First-principles data

compound & space group & system & method & remark & result \\
\hline
CdHgSTe & R3m & - & vdW-DF2 & - & lowest Γ-point phonon frequency excluding acoustic modes (imaginary reported as negative) 17.42 cm⁻¹ \\
SbPSe4 & P-1 & - & vdW-DF-C09 & - & harmonic average of the effective mass of holes over crystal directions 1.030 m_e \\
TaTi$_{5}$Sb$_{2}$ & P$\bar{4}$m2 & +2% strain applied along the [001] axis & PBEsol & doubtful: the average over energy may be far from the value at the Fermi level itself, and can even change the other way & average DOS within approximately ±0.2 eV of the Fermi level 1.541 states/eV per atom \\
Ga$_{5}$P$_{2}$AsSb$_{2}$ & I$\bar{4}$m2 & - & PET-MAD-S 1.6 (machine-learned potential) & - & mean atomic volume 24.0 Å^3/atom \\